Formula & System & Theory & Remark & Maximum W recoil energy in the slab [eV] \\
\hline
bare W(110) & one impact of a neutral 5 eV F atom, incident along the normal, aimed at a point 0.1 Å from the highest W atom, on a line that passes 0.10 Å from W at the top and 1.48 Å from W 2.1 Å below the top, slab at 0 K & r2SCAN molecular dynamics & the total energy wasn't well conserved; one trajectory, not a mean & 1.78 \\